We ran WC on GdMn2Sb2 [P-3m1] and found that its total DOS at the Fermi energy is 1.781 states/eV per atom, its spin polarization near the Fermi level is -74.75 % and its largest single-site spin moment (m_max) is 6.950 μ_B. We ran DFT-PBE on CuPt-ordered InAs0.5Sb0.5 and found that its total DOS at the Fermi energy is 0.023 states/eV per atom.